bare Rh(111), ordered monolayer of the sulfonic acid C8H18O3S (R-SO3H → RSO3* + ½ H2, R = octyl), 4.02 molecules per nm², 1 per cell / BEEF-vdW on rev-vdW-DF2 geometries (remark: this kind of calculation missed its lab check; such changes were mostly too negative) / coating-induced work function change: -2.40 eV
AlN(10-10), with one NH2 on each top Al and one H on each top N, band of the wag of NH2 bonded to Hf (mixed with the rock of NH2 bonded to Hf; one mode per cell) at the reacting site before the step N-H* + N-Hf(NH2)3* → (N)2Hf(NH2)2* + NH3 (earlier: HfCl4 binds at N-H and loses Cl as HCl, then NH3 replaces the grafted group's Cl with NH2, releasing HCl (three times)), 0.9 nm² cell / rev-vdW-DF2 (remark: not checked against measurements; less sure, as it couples to atoms that were held) / infrared intensity I_⊥ (per cell, field perpendicular to the surface plane): 6.9 km/mol
4-atom palladium cluster on the (111) surface of silver, prior to any reaction with the substrate / RPBE (remark: the same calculation in r2SCAN+rVV10 missed its lab check; rests on an intact structure that is metastable against reacting with the surface) / relative energy of the upright or heaped isomer with respect to the flat-lying isomer: 0.74 eV
gallium monophosphide, Ni replacing Ga, total magnetization (μB): 2 for q = -1, 1 for q = -2 / r²SCAN / ΔQ (-1/-2): 1.88 amu^½ Å / maximum ionic displacement between the -1 and -2 charge states: 0.11 Å
gallium monoarsenide, Ir replacing Ga, total magnetization (μB): 2 for q = 0, 3 for q = -1 / HISS + one-dimensional multiphonon theory with HSE06 coupling (remark: the spin is unsure; from an extrapolated curve; other routes probably dominate; such values missed their lab check badly, and real capture can be far faster) / direct multiphonon hole capture cross-section at 300 K, charge state -1: 7.2e-24 cm²
cubic hafnium(III) nitride (Fm3̄m, no. 225), vacancy-mediated In diffusion, replacing hafnium, with a hafnium-site vacancy as its partner / optB86b-vdW on r2SCAN geometries (remark: the same calculation in r2SCAN missed its lab check) / activation energy of diffusion at a fixed vacancy concentration: 4.44 eV
a 6-atom Pt cluster on θ-TaN(0001), with a full layer of NH in the places of the next N, unreacted with the surface / r2SCAN+rVV10 (remark: this method missed its lab check; a lower flat form between the capping groups may have been missed; a larger cell may hold a lower, longer shape; rests on an intact structure that is metastable against reacting with the surface; the program warned about an electronic state; the slab's magnetism may be an artefact; an idealized termination) / relative energy of the upright or heaped isomer with respect to the flat-lying isomer: -0.92 eV
gas-phase dissociative ionization e⁻ + SbCl3(NMe3) → SbCl2(NMe3) + Cl⁺ + 2 e⁻ / B2GP-PLYP-D3(BJ)//ωB97X-D3(BJ) (remark: not checked against measurements) / E_th (thermochemical, 0 K): 16.36 eV
reaction Ti(N(CH3)2)2Cl2* + H* → Ti(N(CH3)2)2Cl* + HCl* on Si/Ti-terminated C54-TiSi2(131) (axes a < b < c) / optB88-vdW//rev-vdW-DF2 (remark: the same calculation in rev-vdW-DF2 missed its lab check; a reactant or product has no intact minimum) / transition-state energy relative to the separately adsorbed reactants: 1.58 eV
one Ne atom on free-standing monolayer 1H-MoS2 with a vacancy of one Mo and all its six S neighbours, at the physisorption minimum / HSE06-D3(BJ) on r2SCAN+rVV10 geometries / total spin moment M_s: 6 μ_B / magnitude of the largest atomic moment opposing the main one, in its PAW sphere: 0.20 μ_B / largest site-projected magnetic moment, absolute value within its PAW sphere: 1.12 μ_B / calculated Γ–Γ electronic gap with 74 membrane atoms per supercell: 0.69 eV
the aqueous oxidation of the Cd-S bond of Cd(OH)(H2O)2-SH (a cluster model of CdS) by H2O2, 3 further explicit waters, etchant at 1 mol/L, an alternative to the lowest path found, multistep oxidation / PBE0-D3(BJ)/SMD//B3LYP-D4 (remark: this method missed its lab check; a structure keeps a stray imaginary mode; the metal has fewer neighbors than in many solids, so may react far more easily than its film; the metal may hold too few waters; ωB97M-V's barriers on metals are below measured ones) / Gibbs free energy barrier at 25 °C (largest rise from the reactants or any preceding minimum): 116.7 kJ mol⁻¹
MoF₆/Si₀.₅Ge₀.₅(100) with OH bonded to the dimer Si and H bonded to the dimer Ge, alternating from side to side along the row, adsorbed without dissociation, 0.82/nm² / r2SCAN+rVV10 (remark: the gap nearly closes, so it's sensitive to the cell and method; one random arrangement of the alloy; at best metastable, as a reacted form is lower in r2SCAN+rVV10) / E_ads,nl (nonlocal dispersion part of the adsorption energy): -0.22 eV